* Pd substituting for one Si atom in the first atomic plane of the Si-terminated (10-11) surface of MoSi2 in its hexagonal form: rev-vdW-DF2 height of the palladium atom over the uppermost atoms of the pristine surface 0.20 Å, Δr(Pd) relative to the lattice site 0.26 Å, distance between Pd and the closest Si atom 2.37 Å, distance between Pd and the closest Mo atom 2.77 Å, q_Bader(Pd) -0.41 e, maximum displacement of the host atoms 0.16 Å
* Si-terminated C49-TiSi2(021) with one Ti atom 1.0 Å below the surface replaced by Pd, axes a < c < b: rev-vdW-DF2 (remark: the real surface would probably be partly covered by its own adatoms) height of the palladium atom over the uppermost atoms of the pristine surface -1.34 Å, Δr(Pd) relative to the lattice site 0.39 Å, distance between Pd and the closest Si atom 2.42 Å, q_Bader(Pd) -0.72 e, maximum displacement of the host atoms 0.33 Å